Computed values

r2SCAN with independent particles and r2SCANh's gap, at 1550 nm run on Sr3Ga2As4 [C2/c], gap: own, wavelength: 1550, thickness: 500 finished: n at 1550 nm (for ħω < direct Eg) = 3.02, birefringence at 1550 nm (if below the direct band gap) = 0.187